DFT results

Within r²SCAN+rVV10, the reaction [C2H3O2]* + Ru(tmm)(CO)3 → [C2H3O2]Ru(tmm)(CO)2* + CO (Ru(tmm)(CO)3 = tricarbonyl(trimethylenemethane)ruthenium) at a full inhibitor layer of acetic acid (bound by AcOH + OH* → C2H3O2* + H2O; 5.4 per nm²), less one molecule per cell, on amorphous Al<sub>2</sub>O<sub>3</sub> with 7.2 OH/nm² (simulation cell cross-section 1.11 nm²) (remark: an unconfirmed saddle; one patch of a glass that a learned potential made; the reference layer relaxed to a lower form; the slab has a lower form) is found to have a q<sub>Bader</sub> of the reacting O atom at the transition state of -1.23 e, a q<sub>Bader</sub> of the reacting Ru atom at the transition state of 0.91 e and a q<sub>Bader</sub> of the reacting C atom at the transition state of 1.16 e.